Simulation summary

[HSE06-D3(BJ)//r²SCAN+rVV10] (101) face of α-cristobalite (SiO2) bearing 4.9 single silanols (≡Si–OH) per square nanometre, reaction O-Ti(OEt)3* + H → O-Ti(OEt)2* + EtOH (ligand's removal by a hydrogen atom; following O-H* + Ti(OEt)4 → O-Ti(OEt)3* + EtOH; the grafted Ti is bonded to one O of the surface), cell area 1.63 nm²: calculated thin-slab band gap including surface states before the reaction = 5.83 eV, ε_HOMO of the starting slab relative to the vacuum level = -7.62 eV, position of the initial slab's lowest empty electronic state relative to E_vac = -1.79 eV, calculated energy gap of the thin slab including surface states at the reaction's saddle point = 2.78 eV, calculated final-state band gap Eg of the thin slab (with surface states, without any gas-phase product) = 3.51 eV, ε_HOMO of the product slab relative to the vacuum level after removal of any volatile product = -4.78 eV
[r²SCAN+rVV10] (0001)-oriented beta-Si3N4 with surface concentrations of 6.0 NH2/nm2 and 6.0 NH/nm2, reaction Si-N-H* + Si2Cl6 → Si-N-Si(SiCl3)Cl2* + HCl (next cycle's ligand exchange; following N-H* + SiCl4 → N-SiCl3* + HCl and then N-SiCl3* + NH3 → N-SiCl2(NH2)* + HCl and then N-SiCl2(NH2)* + NH3 → N-SiCl(NH2)2* + HCl and then N-SiCl(NH2)2* + NH3 → N-Si(NH2)3* + HCl; the grafted Si is bonded to one NH of the surface; SiCl3 = trichlorosilyl), cell area 1.50 nm²: calculated final-state band gap Eg of the thin slab (with surface states, without any gas-phase product) = 3.42 eV
[HSE06-D3(BJ)//r²SCAN+rVV10] Ge(111) surface with each topmost Ge atom bonded to one H atom, etch step (*Ge)GeBr3 + HCl(g) → *GeH + GeBr3Cl(g) (HCl breaking the last Ge-Ge back bond), cell area 1.25 nm² (remark: its k-points omit Γ, so the gap may be too wide): calculated band gap of the thin slab before the reaction step, including surface states = 1.82 eV, position of the slab's highest filled level prior to reaction, with the vacuum level set to zero = -5.46 eV, lowest unoccupied orbital energy of the initial slab on the absolute vacuum scale = -3.64 eV, calculated E_gap (thin slab, incl. surface states, TS) = 0.97 eV, calculated electronic gap of the thin product slab (surface states included, no gas-phase products present) = 1.82 eV, position of the slab's highest occupied electronic level after the step and loss of any gaseous product (vacuum level set to zero) = -4.88 eV
[HSE06-D3(BJ)//r²SCAN+rVV10] Si(100)-(2×1):H with one H per dimer atom, etch step F2(g) → F (on the site's neighbour Si) + F (on the site's neighbour Si), with the surface's Si-Si and As-Si parted (the first reaction of F2 near the Si-Si back bond of (*Si)2(*SiH)SiH; doped with As; As in place of a subsurface Si, two bonds from the site), cell area 1.18 nm² (remark: for very heavy doping, and the dopant's effect is uncertain by about 0.1 eV; its k-points omit Γ, so the gap may be too wide): calculated band gap of the thin slab with adsorbed products, including surface states = 1.06 eV